Simulation summary

Compound & Symmetry & System & Theory & Result & observed \\
\hline
TaSi2 & - & (001) film, about 8 Å thick, with Al for the outermost Si & PBEsol & mean distance to the closest neighbouring atom 2.670 Å; distance between the outermost atomic planes 6.819 Å; distance from a substituent to the closest unsubstituted atom of the slab 2.700 Å & - \\
(100)-oriented tetragonal GaAl₂P₃ surface & I-4m2, no. 119 & slab thickness = 3.9 Å & PBEsol & mean distance to the closest neighbouring atom 2.289 Å; film thickness measured between the outermost atomic centers 3.575 Å; shortest interatomic contact 2.283 Å & - \\
CdFeCl4 & C2/m & sheet, 2 layers & rev-vdW-DF2 & mean distance to the closest neighbouring atom 2.506 Å; distance between the outermost atomic planes 8.700 Å; average spacing between neighboring layers 5.829 Å & - \\
LiMg2 & P-3m1 & (10-10) surface, 5.5 Å film & PBEsol & mean distance to the closest neighbouring atom 3.013 Å; film thickness measured between the outermost atomic centers 3.525 Å; shortest interatomic contact 2.930 Å & - \\
YLuAsBi & R3m & (11-20) surface, 4.2 Å film & PBE & mean distance to the closest neighbouring atom 2.791 Å; film thickness measured between the outermost atomic centers 3.103 Å; shortest interatomic contact 2.697 Å & - \\
cobalt (Co) & - & (110) thin film, ca. 8 Å thick, outermost cobalt exchanged for nickel & PBE & mean distance to the closest neighbouring atom 2.415 Å; distance between the outermost atomic planes 6.047 Å; distance from a substituent to the closest unsubstituted atom of the slab 2.403 Å & - \\
CoFe & - & (010) thin film, approximately 10 Å thick, {110} in cubic notation, with copper replacing the outermost iron & PBEsol & mean distance to the closest neighbouring atom 2.380 Å; distance between the outermost atomic planes 8.236 Å; distance from a substituent to the closest unsubstituted atom of the slab 2.426 Å & - \\
(001)-oriented orthorhombic HfTa₂Si₆ surface & C222, no. 21 & slab thickness = 19.9 Å & r²SCAN & mean distance to the closest neighbouring atom 2.583 Å; film thickness measured between the outermost atomic centers 17.86 Å; shortest interatomic contact 2.549 Å & - \\
monoclinic silver carbonate (Ag₂CO₃) & P2₁/m, no. 11 & (001) facet, slab thickness = 9.8 Å & r²SCAN & mean distance to the closest neighbouring atom 1.573 Å; film thickness measured between the outermost atomic centers 8.736 Å; shortest interatomic contact 1.275 Å & - \\
cubic dibarium silicide (Ba₂Si) & Fm-3m, no. 225 & (111) facet, slab thickness = 18.5 Å & r²SCAN & mean distance to the closest neighbouring atom 3.473 Å; film thickness measured between the outermost atomic centers 16.35 Å; shortest interatomic contact 3.460 Å & - \\
(100)-oriented monoclinic Zr₄TiC₅ surface & C2/m, no. 12 & slab thickness = 9.5 Å & PBE & mean distance to the closest neighbouring atom 2.171 Å; film thickness measured between the outermost atomic centers 8.229 Å; shortest interatomic contact 1.988 Å & - \\
AsI3 & R-3 & - & PBE+D3(BJ) & mean distance to the closest neighbouring atom 2.836 Å; cell length a 7.087 Å; mean separation ⟨d⟩ between arsenic and its 3 closest neighbors 2.836 Å & a = 7.19, c = 21.36 Å (trigonal, D0_5 type) \\